compound	system	functional	remark	result
SiOCH model surface of methylated a-SiO₂ (2.8 Si-CH₃/nm², 1.4 OH/nm²)	reaction O-[C3H9Si]* + CoCp2 → O-Co(C5H5)* + [C3H9Si]C5H5 (CoCp2 = bis(cyclopentadienyl)cobalt) at a full inhibitor layer of (dimethylamino)trimethylsilane (bound by SiMe3(NMe2) + H* → SiC3H9* + C2H7N; 0.7 per nm²), supercell area 1.45 nm², p_gas = 10 Pa	transition-state theory on r2SCAN+rVV10	not checked against measurements; a higher saddle may lie on the way; from a constrained structure, not a true saddle; its electronic state is in doubt; one patch of a glass that a learned potential made; the slab may have a lower form; with estimated vibrations	log10 of the net rate per site in s⁻¹ at 150 °C, ignoring competing reactions -28.0; log10 of the net rate per site in s⁻¹ at 250 °C, ignoring competing reactions -22.7; log10 of the net rate per site in s⁻¹ at 350 °C, ignoring competing reactions -19.1
a-Si₃N₄ with 4.3 NH₂/nm² and 4.3 NH/nm²	reaction N-H* + PH3 → N-PH2* + H2, supercell area 1.16 nm², p_gas = 10 Pa	transition-state theory on optB88-vdW//r2SCAN+rVV10	r2SCAN+rVV10 missed its lab check on sticking probabilities; its edge-sharing tetrahedra may be unusually reactive; one patch of a glass that a learned potential made; the slab has a lower form	log10 of the net rate per site in s⁻¹ at 150 °C, ignoring competing reactions -22.8; log10 of the net rate per site in s⁻¹ at 250 °C, ignoring competing reactions -18.4; log10 of the net rate per site in s⁻¹ at 350 °C, ignoring competing reactions -15.4; log10 of the net rate per site in s⁻¹ at 450 °C, ignoring competing reactions -13.2